Simulation summary

| Crystal | Symmetry | Method | Bulk modulus [GPa] |
|---|---|---|---|
| Na₈SeS₃ | Pm-3m | PBEsol | 29 |
| Hf₄Sn₂Bi₃Sb₃ (hafnium tin bismuth antimonide) | Fmm2 | PBEsol | 90 |